DFT-r2SCAN run on orthorhombic RbK2LiGe3Si (102) surface (space group Pmn21) (remark: may be polar) finished: surface energy σ = 0.36 J m-2
r2SCAN+rVV10 run on monoclinic ordered Hg0.2Zn0.8Se (space group C2) finished: modulus of elasticity in shear = 25 GPa, Young modulus = 67 GPa
r2SCAN+rVV10 run on BiSnTe3 (space group R-3) finished: mass density = 6.60 g/cm^3, energy relative to the most stable decomposition products = 41 meV/atom, E_coh = 2.92 eV/atom
r2SCAN+U run on triclinic TiTcO4 (space group P1) finished: average volume per atom = 9.8 Å3/atom
DFT-r2SCAN run on orthorhombic Sr3IrO5 (space group Immm) finished: average volume per atom = 16.2 Å3/atom
DFT-r2SCAN run on cubic FrRaHgSb (311) surface (space group F-43m) (remark: perhaps lowered by a distortion) finished: surface energy σ = 0.32 J m-2
DFT-r2SCAN run on hexagonal La2Co3Ni7 (space group P6/mmm) finished: modulus of elasticity in shear = 37 GPa, Young modulus = 102 GPa
r2SCAN+U run on Sr2FeCrO5 (space group P-6m2) finished: mass density = 4.47 g/cm^3
DFT-r2SCAN run on tetragonal Nb4BeSi (112) surface (space group P4/mcc) finished: work function Φ = 3.93 eV
DFT-r2SCAN run on tetragonal Nb2CoPd9 (space group I4/mmm) finished: K_0 = 199 GPa
DFT-r2SCAN run on triclinic BaSn2AsN (space group P-1) finished: mass density = 5.71 g/cm^3, energy relative to the most stable decomposition products = 109 meV/atom, E_coh = 3.70 eV/atom
DFT-r2SCAN run on monoclinic BiCu(CO3)2 (space group P21) finished: average volume per atom = 12.8 Å3/atom
r2SCAN+U+rVV10 run on triclinic TiW2O7 (space group P1) finished: average volume per atom = 13.1 Å3/atom
DFT-r2SCAN run on CaCoCrVSe6 (space group Cm) (remark: the magnetic order is undecided) finished: magnetization M = 0.44 μB per atom
r2SCANh run on orthorhombic NaFe4In2SbO12 (space group Pmma) finished: magnetization M = 0.00 μB per atom
DFT-r2SCAN run on monoclinic SrTiNb2N5 (space group Pm) finished: mass density = 5.37 g/cm^3, energy relative to the most stable decomposition products = 41 meV/atom, E_coh = 6.13 eV/atom, D(E_F) = 0.05 per eV per atom
DFT-r2SCAN run on tetragonal FeRhGa2 (space group I4/mmm) finished: mass density = 9.30 g/cm^3, energy relative to the most stable decomposition products = 110 meV/atom, E_coh = 4.29 eV/atom, D(E_F) = 0.28 per eV per atom
r2SCAN+rVV10 run on SnRu2Se4 (space group P1) finished: calculated minimum vertical gap between the valence and conduction bands = 0.56 eV
DFT-r2SCAN run on hexagonal MgVN2 (space group P63/mmc), non-spin-polarized finished: mass density = 4.75 g/cm^3, E_coh = 5.11 eV/atom, D(E_F) = 0.768 per eV per atom
DFT-r2SCAN run on monoclinic Ga2IrO5 (space group P2/m) finished: calculated energy gap = 0.00 eV
DFT-PBEsol run on B5C2N5 (space group P3m1), compare: mixture finished: PBEsol equilibrium volume = 5.84 Å3/atom, PBEsol formation enthalpy ΔH_f at 0 K = -1.050 eV/atom
DFT-r2SCAN run on cubic Ti2ReIr (space group Fm-3m) finished: average volume per atom = 14.8 Å3/atom
DFT-r2SCAN run on hexagonal Ba5Tc6O18 (space group P-6m2) finished: magnetization M = 0.00 μB per atom
r2SCAN+U run on CaLaFeO4 (space group P4/nmm) finished: calculated minimum vertical gap between the valence and conduction bands = 2.85 eV
r2SCAN+rVV10 run on monoclinic Y3SbO7 (space group P21/c) finished: enthalpy of formation = -3.22 eV/atom
DFT-r2SCAN run on cubic Nb4Fe3CoSb4 (space group P-43m) finished: K_0 = 176 GPa
r2SCAN+U run on triclinic YTi15O24 (space group P1) finished: K_0 = 189 GPa
a learned potential, on a structure that the potential relaxed and DFT didn't run on triclinic ScTe2 (space group P-1) finished: volume after relaxation with a machine-learning interatomic potential instead of DFT = 29.54 Å3/atom, MLIP formation energy (MLIP-relaxed structure, no DFT relaxation) = -1.072 eV/atom, machine-learned force field energy above the hull of competing phases (MLFF-optimised geometry, not optimised by DFT) = 106 meV/atom
r2SCAN+rVV10 run on orthorhombic TaVMn (space group Imma) finished: magnetization M = 0.00 μB per atom
DFT-r2SCAN run on tetragonal Ba4Mn2Ti2O11 (211) surface (space group P42/mmc) finished: surface energy σ = 0.91 J m-2
DFT-r2SCAN run on trigonal Co2Fe4O9 (0001) surface (space group P-3c1) finished: surface energy σ = 1.03 J m-2
DFT-r2SCAN run on TaW2N5 (space group Pca21) finished: enthalpy of formation = -0.75 eV/atom